DFT results

* CClBr2I → CClBr2 + I (gas phase): B2GP-PLYP-D3(BJ)//ωB97X-D3(BJ) (remark: not checked against measurements) bond dissociation energy (BDE) at 0 K 1.66 eV
* unimolecular gas-phase decomposition of Pt(CO)3 to Pt(CO)2 + CO: PBE0-D3(BJ)//ωB97X-D3(BJ) (remark: not checked against measurements) bond dissociation energy (BDE) at 0 K 1.10 eV
* gas-phase dissociation CF3C≡CH → CF2CCH + F, parent molecule: 3,3,3-trifluoropropyne: PBE0-D3(BJ)//ωB97X-D3(BJ) (remark: not checked against measurements) bond dissociation energy (BDE) at 0 K 4.71 eV
* the gas-phase dissociation Zr(NH2)4 → Zr(NH2)3 + NH2: ωB97M-V//ωB97X-D3(BJ) (remark: not checked against measurements) bond dissociation energy (BDE) at 0 K 4.27 eV
* CH2ClBr → CH2Br + Cl (gas phase): r2SCAN-D4//ωB97X-D3(BJ) (remark: not checked against measurements) bond dissociation energy (BDE) at 0 K 3.22 eV
* the gas-phase dissociation MoF2Cl2 → MoFCl2 + F: CCSD(T)//ωB97X-D3(BJ) (remark: not checked against measurements) bond dissociation energy (BDE) at 0 K 4.55 eV
* NiBr(NH2) → Ni(NH2) + Br (gas phase): r2SCAN-D4//ωB97X-D3(BJ) (remark: not checked against measurements) bond dissociation energy (BDE) at 0 K 3.89 eV
* gas-phase dissociation Li(MeCp) → Li + MeCp: CCSD(T)//ωB97X-D3(BJ) (remark: not checked against measurements) bond dissociation energy (BDE) at 0 K 3.56 eV
* gas-phase dissociation InH2(iPr) → InH(iPr) + H: ωB97M-V//ωB97X-D3(BJ) (remark: not checked against measurements) bond dissociation energy (BDE) at 0 K 3.00 eV
* gas-phase dissociation SnHEt → SnEt + H: CCSD(T)//ωB97X-D3(BJ) (remark: not checked against measurements) bond dissociation energy (BDE) at 0 K 2.61 eV
* the gas-phase dissociation Fe(C4H6) → Fe + 1,3-C4H6, ligand: butadiene: B2GP-PLYP-D3(BJ)//ωB97X-D3(BJ) (remark: not checked against measurements) bond dissociation energy (BDE) at 0 K 0.63 eV
* the gas-phase dissociation SeO2F2 → SeO2F + F: ωB97M-V//ωB97X-D3(BJ) (remark: not checked against measurements) bond dissociation energy (BDE) at 0 K 3.35 eV
* gas-phase dissociation tBu → Me2C=CH2 + H, parent molecule: tert-butyl radical: ωB97M-V//ωB97X-D3(BJ) (remark: not checked against measurements) bond dissociation energy (BDE) at 0 K 1.52 eV
* SiCl3(NiPr2) → SiCl2(NiPr2) + Cl (gas phase): ωB97M-V//ωB97X-D3(BJ) (remark: not checked against measurements) bond dissociation energy (BDE) at 0 K 4.85 eV
* gas-phase dissociation SbH2(OEt) → SbH2 + OEt: ωB97M-V//ωB97X-D3(BJ) (remark: not checked against measurements; a structure keeps a stray imaginary mode) bond dissociation energy (BDE) at 0 K 2.65 eV
* gas-phase dissociation MoOCl(NEt2) → MoO(NEt2) + Cl: B2GP-PLYP-D3(BJ)//ωB97X-D3(BJ) (remark: not checked against measurements; a ground state's spin is unsure) bond dissociation energy (BDE) at 0 K 4.50 eV
* the gas-phase dissociation Co(CO)(NO)(NCMe) → Co(CO)(NO) + MeCN, NCMe: acetonitrile: PBE0-D3(BJ)//ωB97X-D3(BJ) (remark: not checked against measurements) bond dissociation energy (BDE) at 0 K 1.15 eV
* gas-phase dissociation BCl2(NMe3) → BCl(NMe3) + Cl: B2GP-PLYP-D3(BJ)//ωB97X-D3(BJ) (remark: not checked against measurements) bond dissociation energy (BDE) at 0 K 4.41 eV
* unimolecular gas-phase decomposition of Pd(OH) to Pd + OH: r2SCAN-D4//ωB97X-D3(BJ) (remark: not checked against measurements) bond dissociation energy (BDE) at 0 K 2.61 eV
* the gas-phase dissociation AcOEt → OAc + C2H5, parent molecule: ethyl acetate: CCSD(T)//ωB97X-D3(BJ) (remark: not checked against measurements) bond dissociation energy (BDE) at 0 K 3.82 eV
* unimolecular gas-phase decomposition of PH2(OH) to PH2 + OH: B2GP-PLYP-D3(BJ)//ωB97X-D3(BJ) (remark: not checked against measurements) bond dissociation energy (BDE) at 0 K 3.70 eV
* gas-phase dissociation Ti(NMe2)3 → Ti(NMe2)2 + NMe2: B2GP-PLYP-D3(BJ)//ωB97X-D3(BJ) (remark: not checked against measurements) bond dissociation energy (BDE) at 0 K 3.66 eV
* gas-phase dissociation MgCl(OtBu) → Mg(OtBu) + Cl: B2GP-PLYP-D3(BJ)//ωB97X-D3(BJ) (remark: not checked against measurements) bond dissociation energy (BDE) at 0 K 4.72 eV
* SiCl2I2 → SiClI2 + Cl (gas phase): r2SCAN-D4//ωB97X-D3(BJ) (remark: not checked against measurements) bond dissociation energy (BDE) at 0 K 4.27 eV
* gas-phase dissociation GeH2(iBu) → GeH(iBu) + H: r2SCAN-D4//ωB97X-D3(BJ) (remark: not checked against measurements) bond dissociation energy (BDE) at 0 K 2.53 eV
* gas-phase atomization of BCl to B + Cl: B2GP-PLYP-D3(BJ)//ωB97X-D3(BJ) (remark: not checked against measurements) bond dissociation energy (BDE) at 0 K 5.13 eV
* gas-phase dissociation Ni(OMe) → Ni + OCH3: B2GP-PLYP-D3(BJ)//ωB97X-D3(BJ) (remark: not checked against measurements; spin-contaminated; an electronic state is unsure) bond dissociation energy (BDE) at 0 K 1.97 eV
* the gas-phase dissociation HOCH2CH2OH → HOCH2CH2O + H, parent molecule: ethylene glycol: ωB97M-V//ωB97X-D3(BJ) (remark: not checked against measurements) bond dissociation energy (BDE) at 0 K 4.38 eV
* unimolecular gas-phase decomposition of ZrF4(NH3) to ZrF4 + NH3: PBE0-D3(BJ)//ωB97X-D3(BJ) (remark: not checked against measurements) bond dissociation energy (BDE) at 0 K 0.92 eV
* the gas-phase dissociation TaO(OH)2 → TaO(OH) + OH: PBE0-D3(BJ)//ωB97X-D3(BJ) (remark: not checked against measurements) bond dissociation energy (BDE) at 0 K 5.49 eV
* MoOBr4 → MoOBr3 + Br (gas phase): PBE0-D3(BJ)//ωB97X-D3(BJ) (remark: not checked against measurements) bond dissociation energy (BDE) at 0 K 1.39 eV
* the gas-phase dissociation SiCl(OH)2 → SiCl(OH) + OH: r2SCAN-D4//ωB97X-D3(BJ) (remark: not checked against measurements) bond dissociation energy (BDE) at 0 K 3.64 eV